Calculated properties

r2SCAN on r2SCAN+rVV10 geometries gives a surface Ru atom (bonded to O and 9 Ru, and to F of the adsorbate; 1.1 Å below the adsorbate-free surface's top heavy atom) beside intact adsorbed MoF6 on Ru(0001), with a quarter layer of O in hcp hollows (2×2) (coverage 0.99 per nm²) (remark: partly dissociated, with a bond stretched by over 18%) a Bader charge of Ru (ground state) of 0.43 e and a Bader charge of Ru (with the core hole, counting its charge) of 0.10 e.